First-principles data

F2 adsorbed at the fluorinated (-111) face of monoclinic HfO2, 18.3 F per square nanometre, molecular adsorption, coverage 0.76 nm⁻² | ωB97M-V//r2SCAN+rVV10 (remark: not checked against measurements; the surface is metastable, as it has a lower form; at best metastable, as a reacted form is lower in r2SCAN+rVV10) | ΔE_ads (negative means binding) -0.18 eV
amorphous-phase InGaZnO4, O atom (neighbours Ga at 1.85 Å (which has 4 O), In at 2.19 Å (6 O), In at 2.23 Å (6 O), In at 2.63 Å (6 O); 3.93 Å from the defect) at an O vacancy (charge +2; the missing O was bonded to 2 Ga and 1 Zn; nearest metals Ga at 2.3 Å, Zn at 2.4 Å, Ga at 2.4 Å, Ga at 3.1 Å and In at 3.5 Å) | HSE06 on r2SCAN geometries (remark: such values missed their lab check; a learned potential made the glass) | ¹⁷O QCC (C_Q) 4.31 MHz | EFG asymmetry parameter η 0.10
amorphous In-Zn oxide (In:Zn = 1:3), O atom (bonded to 1 In and 3 Zn at 1.99 to 2.22 Å), defect-free, quenched sample 3 | LAK on r2SCAN geometries (remark: such values missed their lab check; a learned potential made the glass) | ¹⁷O QCC (C_Q) -1.54 MHz
Sr-substituted polar orthorhombic ZrO2 with Sr on 3.12% of cation sites and 1.56% of the O sites vacant to compensate it, 0 GPa, Zr31SrO63 quasirandom supercell, single configuration | HSE06 (remark: not checked against measurements) | computed band gap (counting any defect levels) 5.12 eV
SiHF2(ads) → SiF2(ads) + H(ads) on Si-terminated Mo3Si(110) | optB88-vdW//rev-vdW-DF2 (remark: the same calculation in rev-vdW-DF2 missed its lab check) | transition-state energy relative to the adsorbed reactant 0.38 eV
CHCHCHC(CH)CHC* dissociation to CCHCHC(CH)CHC* + H* at the (111) surface of rhodium | optB88-vdW//rev-vdW-DF2 (remark: the same calculation in rev-vdW-DF2 missed its lab check) | transition-state energy relative to the adsorbed reactant 0.51 eV
Ca/Hf co-substituted wurtzite AlN with cation-site fractions of 8.33% Ca and 8.33% Hf, (0001) growth plane, +2% biaxial strain, disorder represented by a single quasi-random Al40Ca4Hf4N48 supercell | r2SCAN+rVV10 (remark: this method missed its lab check) | squared thickness-mode coupling factor k_t² 16.7 %
gaseous Mo(NtBu)2Me, name: bis(tert-butylimido)(methyl)molybdenum | ωB97M-V//ωB97X-D3(BJ) | Mo 4d contribution to the orbital from which the electron is removed in vertical ionisation 58 % | Mo 5s contribution to the orbital from which the electron is removed in vertical ionisation 17 % | N 2p contribution to the orbital from which the electron is removed in vertical ionisation 16 % | proportion of the orbital vacated on vertical ionisation lying outside the occupied shells of the free atoms 4 % | rms radius of the hole orbital for vertical ionization 1.6 Å